First-principles data

Task: estimate the HSE06 hybrid DFT result for Co<sub>Ti</sub> in antiferrodistortive SrTiO<sub>3</sub> (charge +1, spin 1, about C1 symmetry, nucleus: Ti with 6 O at 1.84 to 2.11 Å, 3.96 Å from the atom with the most spin) (remark: hardly checked against measurements for such a metal; a lower, rearranged state exists; some of the distortion may be the host's own).
Answer: A<sub>iso</sub>(⁴⁷Ti) 0.15 MHz and dipolar hyperfine constant T for ⁴⁷Ti (A∥ = a<sub>iso</sub> + 2T) 0.42 MHz

Task: estimate the r2SCAN meta-GGA result for diffusion of the Cu self-interstitial in bulk θ-CuAl2 (remark: this method missed its lab check).
Answer: activation energy for migration 0.74 eV

Task: estimate the HISS result for a near-interface V_O–F complex for SiO<sub>2</sub> on Si<sub>0.75</sub>Ge<sub>0.25</sub>(001) pseudomorphically strained to Si (0.3 Å from interface 1 on the Si<sub>0.75</sub>Ge<sub>0.25</sub> side) (remark: one site in one model; a metastable level in HSE06; the same calculation in HSE06 missed its lab check).
Answer: +1/0 trap level above the Si<sub>0.75</sub>Ge<sub>0.25</sub> valence band edge 0.95 eV and 0/-1 trap level above the Si<sub>0.75</sub>Ge<sub>0.25</sub> valence band edge 1.00 eV

Q: What does ωB97M-V/C-PCM//B3LYP-D4 give for the scission by aqueous OH⁻ of the Hf–N bond in a HfF<sub>3</sub>-NH<sub>2</sub> cluster modeling the oxidized surface of hafnium nitride (hydrolysis reaction, 3 additional explicit waters, etchant concentration 1 mol/L) (remark: this method missed its lab check; the change with temperature is unreliable; the metal has fewer neighbors than in many solids, so may react far more easily than its film; the metal may hold too few waters; ωB97M-V's barriers on metals are below measured ones)?
A: The lg(k/s⁻¹) per bond from Eyring theory at 80 °C and c(etchant) = 1 mol/L is 4.9.